Calculated properties

According to r²SCAN, Zn₂MnSe₃ [Cc] has a 44 component of the elastic stiffness tensor in Voigt notation of 20.5 GPa, a 55 component of the elastic stiffness tensor in Voigt notation of 20.6 GPa, a 66 component of the elastic stiffness tensor in Voigt notation of 26.4 GPa, a 15 component of the elastic stiffness tensor in Voigt notation of 8.6 GPa, a 25 component of the elastic stiffness tensor in Voigt notation of -7.9 GPa and a 35 component of the elastic stiffness tensor in Voigt notation of 0.2 GPa.
At the r²SCAN level, Y6RhSe5 [C2/m] shows a saturation magnetic polarisation Js of 0.022 T and a Fermi-level spin polarization of -35 %.
According to HSE06, ordered Hg₀.₂₅Cd₀.₇₅O [Pmn2₁] has a computed minimum vertical gap between the valence and conduction bands of 0.60 eV, a computed band-gap energy (incl. SOC) of 0.55 eV and a computed spin-orbit-corrected direct band-gap energy of 0.55 eV.
At the r²SCAN level, MgRuZn₆ [C2/m] shows an average QTAIM charge of Mg of 1.58 e, an average QTAIM charge of Ru of -0.98 e and an average QTAIM charge of Zn of -0.10 e.